First-principles data

NaAlMo2O8 in C2/c, monoclinic / r2SCAN / density: 3.66 g/cm³ / E_hull (compound itself excluded from the hull): -2 meV/atom / E_coh: 5.63 eV/atom [measured: density = 3.638 g/cm³ (monoclinic, theoretical density from crystal structure)]
NaZnP in R3m, rhombohedral / r2SCAN+rVV10 / net spin moment: 0.00 μ_B/atom